First-principles data

Formula, Space group, Case, Functional, Solution energy of Rh on the Co site [eV], ΔH_sol(Rh on Co site) at saturation [eV], Rh_Co defect relaxation volume ΔV_rel [Å³]
BeCoB, "Pnma, No. 62", Rh in dilute solid solution, r2SCAN meta-GGA, -0.64, 0.94, 5.0